DFT results

## a-In–Ga–Zn–O with cation ratio In:Ga:Zn = 4:1:1, O atom (bonded to 4 In; 2.71 Å from the defect) at interstitial H (charge -1; as H on metal; nearest metals In at 1.8 Å, In at 2.0 Å, In at 2.9 Å, In at 3.0 Å and Ga at 3.0 Å)
LAK on r²SCAN geometries results
remark: such values missed their lab check; a learned potential made the glass; usually not the lowest form at this charge
nuclear quadrupole coupling constant C_Q of ¹⁷O: -1.86 MHz

## an O vacancy with added NH near the interface of amorphous HfO2 on amorphous In2O3, 0.6 Å into the amorphous In2O3 from interface 1
hybrid DFT (HSE06) results
remark: one site in one model; the passivant doesn't stay bonded at the defect
net spin moment, q = +4: 0.00 μB

## amorphous InGaZnO4 cooled from the melt at 270 K/ps, In atom (neighbours O at 2.12, 2.14, 2.16, 2.19, 2.27 and 2.34 Å; nearest metal Zn at 2.89 Å; 4.63 Å from the defect) at an O vacancy holding one H (charge 0; as H on metal; the missing O was bonded to 1 In, 1 Ga and 1 Zn; nearest metals Zn at 1.7 Å, In at 2.1 Å, Ga at 2.5 Å, Zn at 3.2 Å and Zn at 3.5 Å)
LAK on r²SCAN geometries results
remark: not checked against measurements; a learned potential made the glass; the isotropic part lacks core polarization; this form is never the stable one in HSE06
A_iso(¹¹⁵In): 42.2 MHz
¹¹⁵In hyperfine coupling tensor principal component (smallest in magnitude): 41.6 MHz
¹¹⁵In hyperfine interaction along the principal axis of second-strongest coupling: 42.0 MHz
strongest principal hyperfine coupling to the indium-115 nucleus: 43.1 MHz

## Al2O3 (amorphous), reaction Al-O + NH3 → Al-NH2 + H-O of one molecule with one Al-O bond, at one 1.88 Å bond picked for a low transition state, with the attacked Al bonded to 5 O, and the leaving O to 3 Al at angles of 94° and 131° to the bond
PBE0-D3(BJ) on r²SCAN+rVV10 geometries results
remark: a learned potential made the glass; the attacked bond doesn't fully break
calculated band gap Eg at Γ for the transition structure: 6.24 eV
calculated Eg (supercell, Γ, product state): 6.20 eV

## the aqueous cleavage of the Si-O bond of Si(C3H7)(OH)2-OSiH3 (a cluster model of a low-k film or a silane's monolayer) by acid hydrolysis with H3O⁺, 3 further explicit waters, etchant at 1 mol/L, associative path
r²SCAN-D4/SMD//B3LYP-D4 results
remark: this method missed its lab check; the change with temperature is unreliable; probably too high, as the hydronium must stay beside the bond
log₁₀(k_TST/s⁻¹) per bond (80 °C, [etchant] = 1 M): -1.9
log₁₀(k_TST/s⁻¹) per bond (160 °C, [etchant] = 1 M): -1.0

## zirconium (space group P63/mmc), Al diffusing by the vacancy mechanism, on Zr's site, paired with a vacancy of Zr
DFT (r2SCAN) results
remark: this method missed its lab check on differences between solutes
Q with thermal equilibrium vacancies: 3.43 eV
diffusion activation energy at constant vacancy concentration: 1.14 eV

## amorphous HfO2 with 6.7 OH/nm², reaction O-H* + WF6 → O-WF5* + HF, 1.19 nm² cell, gas at 10 Pa
transition-state theory on HSE06-D3(BJ)//r²SCAN+rVV10 results
remark: r2SCAN+rVV10 missed its lab check on sticking probabilities; a higher saddle may lie on the way; a lower path may exist; includes a rearrangement of the surface; one patch of a glass that a learned potential made
Arrhenius activation energy for reaction from the adsorbed state (250 °C): 0.96 eV
base-10 logarithm of the unimolecular rate constant from the adsorbed state in s⁻¹ at 250 °C: 3.5

## nickel monosilicide (space group Pnma), Ni interstitial (Ni_i)
PBEsol + transition-state theory with r²SCAN vibrations results
remark: the same calculation in r2SCAN missed its lab check on diffusion in compounds
log10(D_defect,b / cm² s⁻¹) at 300 °C: -18.2

## SiH2SiH2 adsorbed on Si-terminated hexagonal MoSi2(10-11)
RPBE//rev-vdW-DF2 results
remark: the same calculation in rev-vdW-DF2 missed its lab check; some starts fell apart, so it may be short-lived
formation energy relative to SiH4(g) and H2(g): -0.36 eV

## β-Ga2O3 (space group C2/m), Mg on Ga's site next to a vacancy of O, charge 0, spin 1/2, on the O site with 3 Ga at a mean 1.91 Å and the Ga site with 6 O at a mean 2.00 Å, about C1 symmetry, nucleus: Ga with 3 O at 1.84 to 1.87 Å, with the most spin
DD-PBE0 on HSE06 geometries results
remark: this charge is never the stable one; the isotropic part lacks core polarization
isotropic hyperfine parameter a(⁶⁹Ga): 2428 MHz
Ga-69 dipolar hyperfine constant A_dip (A∥ = A_iso + 2A_dip): 80.4 MHz

## SiH2OCH(CH2N(CH3)2)(CH3)* → SiHOCH(CH2N(CH3)2)(CH3)* + H* on the Cu(111) surface
harmonic transition-state theory on RPBE//rev-vdW-DF2 results
log₁₀ of the forward rate constant kf (s⁻¹) at 200 °C: 12.0
log₁₀ of the forward rate constant kf (s⁻¹) at 300 °C: 12.2
log₁₀ of the forward rate constant kf (s⁻¹) at 400 °C: 12.4
log10(k_rev/s⁻¹) at 300 °C, per site at unit coverages: 11.3

## interstitial O in amorphous In-Ga-Zn oxide (In:Ga:Zn = 2:1:3), at a site where it rests at charge 0 as a peroxide ion, with O bonded to Zn at 1.90 Å, Zn at 2.05 Å, and O bonded to Zn at 2.08 Å, Zn at 2.12 Å, In at 2.14 Å
HISS results
remark: a learned potential made the glass; not checked against measurements, and a related check on crystals missed; one site in one model
Ec − ε(0/-2): 1.41 eV
ε(0/-2) − Ev: 1.76 eV

## neutral Ru atom interacting with a neutral Cd atom in vacuum, lowest electronic state found, relative to the separate atoms
scalar-relativistic ωB97M-V results
remark: not checked against measurements
pair interaction energy at an interatomic distance of 0.35 Å: 8356.7 eV
pair interaction energy at an interatomic distance of 0.4 Å: 5726.6 eV
pair interaction energy at an interatomic distance of 0.45 Å: 4094.8 eV
pair interaction energy at an interatomic distance of 0.5 Å: 3030.5 eV
pair interaction energy at an interatomic distance of 0.6 Å: 1733.5 eV
pair interaction energy at an interatomic distance of 0.7 Å: 1000.2 eV

## A-lanthanum oxide, N interstitial defect (N_i), in the growth that favours it most, with chemical potentials relative to the elements of -1.03 eV for N
r²SCAN with HSE06 band edges results
remark: a lower state may be missing; not checked against measurements
charge-state +3 formation energy (EF at the VB maximum): -0.30 eV
charge-state +2 formation energy (EF at the VB maximum): 0.83 eV
charge-state +1 formation energy (EF at the VB maximum): 2.44 eV
charge-state 0 formation energy (EF at the VB maximum): 4.62 eV
charge-state -1 formation energy (EF at the VB maximum): 7.08 eV
charge-state -2 formation energy (EF at the VB maximum): 10.82 eV

## ordered Hf0.5Zr0.5O2 (space group Pc), O monovacancy neighboring a N substitutional on O (V_O–N_O), an ordered alloy, in its lowest form at each charge
hybrid DFT (HSE06) results
remark: not checked against measurements
lowest eigenvalue of the elastic dipole tensor in charge state -1, with the Fermi level at the VBM (positive for lattice expansion): -1.7 eV
middle eigenvalue of the elastic dipole tensor, charge state -1, EF at the valence band maximum (positive for lattice expansion): 0.1 eV
maximum eigenvalue of the elastic dipole tensor Pij for q = -1 and EF = E_VBM (positive = expansive): 4.4 eV

## Si3Ge (P-4m2) with B on 1.56% of the Ge sites (1.9×10²⁰ cm⁻³), ordered alloy, periodic array of neutral dopants, at the undoped r2SCAN lattice, no spin-orbit coupling
DFT (r2SCAN) results
remark: the same calculation in HSE06 missed its lab check
rigid-band optical mass of the undoped host at the same hole density: 0.315 m0
bare plasma energy for the same number of holes in the rigid bands of the undoped host: 0.908 eV